Computed values

- Si (space group #227), hydrostatic tensile loading: HSE06 on r2SCAN geometries (remark: not checked against measurements) ideal isotropic tensile strength (estimated at the strain where the r2SCAN stress peaks) 16.0 GPa
- Hf1 O2 (space group #14), baddeleyite, a < b < c, β = 100°, triaxial tension with σ1 = σ2 = σ3: GGA-PBEsol (remark: not checked against measurements; the functionals may not fail in the same way; the crystal gives way abruptly) theoretical isotropic tensile strength σth (first peak in true stress) 14.4 GPa, mean linear strain ε_eng at σ_peak 3 %
- Si2 W1 (space group #139), C11b structure, under hydrostatic tensile stress: GGA-PBEsol (remark: not checked against measurements; in r2SCAN an instability sets in before the peak) theoretical isotropic tensile strength σth (first peak in true stress) 35.7 GPa, mean linear strain ε_eng at σ_peak 12 %